Sb2AsS2 (C2/m) was studied in rSCAN, where its density of states within about 0.4 eV of the Fermi level equals 0.027 states/eV per atom.

Within LDA, the MoPb2 (0001) surface (P6222) (film 7.6 angstroms in thickness) (remark: doubtful: it includes the strain energy of another functional's geometry) is found to have a surface energy of 0.45 J/m2.